Calculations on a Hg_Si center in 4H-SiC [P63mc, no. 186] (4H polytype, charge 0, spin 1, on the hexagonal site of Si, about Cs symmetry, nucleus: Si with 4 C at 1.86 to 1.89 Å, 3.8 Å from the atom with the most spin, mean of 2 alike) with DD-PBE0 on HSE06 geometries (remark: rough, as it's sensitive to the k-mesh; the isotropic part lacks core polarization) yield an isotropic hyperfine constant a(²⁹Si) of 10.7 MHz and an anisotropic ²⁹Si hyperfine constant b (A∥ = a + 2b) of -0.70 MHz.
With DD-PBE0 on HSE06 geometries, we obtain for In_Si–Pt_Si in Si-I (charge 0, spin 1/2, about Cs symmetry, nucleus: Si with 1 Pt at 2.34 Å and 3 Si at 2.34 to 2.35 Å, with the most spin) (remark: the isotropic part lacks core polarization) an isotropic hyperfine constant a(²⁹Si) of -54.5 MHz and an anisotropic ²⁹Si hyperfine constant b (A∥ = a + 2b) of -23.3 MHz.